Simulation summary

At the DFT (r2SCAN) level, Cu4Se3 (space group I41/amd) (remark: doubtful: the average over energy may be far from the value at the Fermi level itself, and can even change the other way) shows a density of states within about 0.4 eV of the Fermi energy of 0.389 states/eV per atom.
At the HSEsol level, C$_{2}$N$_{4}$O$_{4}$Te$_{3}$ (space group C2/c, No. 15) (+3% uniaxial strain along [100], other dimensions held) shows a calculated VBM–CBM gap of 1.29 eV.
At the BEEF-vdW level, Cd$_{2}$Sn$_{2}$SiO$_{8}$ (space group C2/m, No. 12) (at 10 GPa) (remark: doubtful: the cells may differ in a second way, such as a distortion that only some of them made, so their differences needn't come from the stated change) shows a calculated direct band gap of 1.266 eV.
According to DFT (r2SCAN), TiWPt$_{2}$Al$_{4}$ (space group Pmm2, No. 25) (-2% biaxial strain in the (001) plane) has a first-shell Pt bond distance (max.) of 2.879 Å and a strain along the (001) plane normal of 1.755 %.
According to hybrid DFT (HSE06), ThSi2-type YSi$_{2}$ (remark: doubtful: it includes the strain energy of another functional's geometry) has a formation energy of -0.57 eV atom⁻¹.
According to MACE-MPA-0 (machine-learned potential), Hf$_{6}$VSb$_{2}$ (space group P-62m, No. 189) has a shear modulus (VRH average) of 45.04 GPa, an E$_{Hill}$ of 118.0 GPa, a C$_{11}$ of 153.9 GPa, a C$_{12}$ of 78.85 GPa, a C$_{13}$ of 84.02 GPa and a C$_{33}$ of 129.9 GPa.
At the DFT (r2SCAN) level, CuSF (space group C2/m, No. 12) (remark: doubtful: it includes the strain energy of another functional's geometry) shows a formation energy of -0.79 eV atom⁻¹.
At the hybrid DFT (HSE06) level, Rb$_{2}$BaSn$_{2}$Se$_{4}$ (space group C2/m, No. 12) (remark: doubtful) shows a hole conductivity effective mass (directional harmonic mean) of 0.600 mₑ.